DFT results

[r²SCAN] NiTi2V2N3 (P21/m): ρ_calc = 6.18 g/cc, E_compound − E_competing phases = 58 meV per atom, density of states at the Fermi level = 0.49 per eV per atom
[r2SCAN+U] MoTcO5 (P-62m, hexagonal): atomic volume = 15.0 Å³/atom